Formula; Space group; Case; Method; Remark; Result
gas-phase reaction CF2C(OH)CHC(CF3)OH → CF2CCHC(CF3)O + H2O; -; -; optB88-vdW//PBE0-D3(BJ); not checked against measurements; reaction enthalpy ΔrH at T = 298 K 112.1 kJ/mol
aqueous hydrolysis of the Si–O bond in the Ga silicate model cluster Si(OH)3-OGa(OH)2(H2O) with the assistance of H3PO4; -; extra explicit waters: 3, etchant: 1 M, mechanism: associative; LC-ωPBE-D3(BJ)/SMD//B3LYP-D4; "this method missed its lab check; the change with temperature is unreliable; B3LYP-D4 and ωB97M-V disagree, so the saddle may be misplaced; the metal has fewer neighbors than in many solids, so may react far more easily than its film; the metal may hold too few waters; forms with a further bridge, which can be much lower, were left out"; "log10 of the Eyring rate constant per bond (s⁻¹) at 80 °C and 1 M etchant 2.0; log10 of the Eyring rate constant per bond (s⁻¹) at 160 °C and 1 M etchant 2.8"
bare α-Al2O3(0001); -; "surface Al atom (bonded to 3 O, and to N of the adsorbate; 0.4 Å above the adsorbate-free surface's top heavy atom) beside intact adsorbed SiH2(NMe2)2, coverage 0.73 per nm²"; r2SCAN ΔSCF on r2SCAN+rVV10 geometries; "its lab check passed, but had no case like this; partly dissociated, with a bond stretched by over 18%; its calibration, in a metal, may not carry over; a bond of the surface opens"; Al 2p3/2 binding energy (referenced to the vacuum level of the adsorbate-free surface, calibrated to one measured line) 78.38 eV
V_N near the interfaces of SiO2 on polar-terminated Al0.25Ga0.75N; -; 3.9 Å into the Al0.25Ga0.75N from interface 1, the metal face, (0001), of Al0.25Ga0.75N against SiO2, at a site bonded to 2 Al + 2 Ga; DFT-HSE06; one site in one model; "integrated spin density in charge state +3 0.00 Bohr magnetons; d_min(Al-Ga) across the vacancy, q = +3 3.88 Å"
monoclinic ZrO2(-111) hydroxylated to 4.5 bridged OH groups/nm²; -; "surface O atom (bonded to H and Zr, and to W of the adsorbate; 0.5 Å above the adsorbate-free surface's top heavy atom) beside intact adsorbed WF6, adsorbed at a surface density of 0.75 × 10¹⁴ per cm²"; HSE06 ΔSCF on r2SCAN+rVV10 geometries; "its lab check passed, but had no case like this; a bond of the surface opens"; "O 1s binding energy (referenced to the vacuum level of the adsorbate-free surface, calibrated to one measured line) 537.12 eV; O 1s BE shift from the substrate signal 2.49 eV"
Ta(110) with 0.8 Cl per nm² on its terrace; -; etch step *TaO + *Cl → TaOCl(g) (the Ta is an adatom, and takes Cl from the terrace), 1.23 nm² cell; rev-vdW-DF2//r2SCAN+rVV10; "not checked against measurements; its electronic state is in doubt; the open-shell product is less sure"; "ΔE_rxn including desorption of the products 5.86 eV; desorption energy of the volatile product 5.84 eV"
amorphous HfO2 with 6.7 F per nm²; -; C atom (bonded to H and 2 C) of intact adsorbed acetylacetone (enol), coverage 0.84 per nm²; PBEsol ΔSCF on r2SCAN+rVV10 geometries; "its lab check passed, but had no case like this; one small patch, and a learned potential made the glass; the surface is metastable, as it has a lower form"; C 1s binding energy (referenced to the vacuum level of the adsorbate-free surface, calibrated to one measured line) 290.98 eV
tantalum hemicarbide; #164; interstitial O diffusion; PBEsol on rescaled r2SCAN geometries; not checked against measurements; "migration energy Em within the (001) plane excluding ZPE 1.74 eV; diffusion barrier in the (001) plane with r2SCAN zero-point correction 1.74 eV"